DFT results

When unstrained NiTeSe (kitkaite, P-3m1) is measured, the density is 7.19 g/cm³ (calculated from cell).
Task: estimate the PBEsol result for trigonal NiTeSe (P3m1) (+2% [0001] uniaxial strain).
Answer: lattice constant a 3.682 Å, lattice constant c 5.003 Å, mass per unit volume 7.500 g/cm3, average nearest-neighbor distance ⟨dNN⟩ 2.455 Å, minimum first-shell distance around Se 2.418 Å and longest Se–neighbour distance in the first coordination sphere 2.418 Å

Q: What does PBEsol give for tetragonal Ag4VO4 (I-4)?
A: The lattice constant a is 7.789 Å, the lattice constant c is 4.240 Å, the mass per unit volume is 7.055 g/cm3 and the average nearest-neighbor distance ⟨dNN⟩ is 1.953 Å.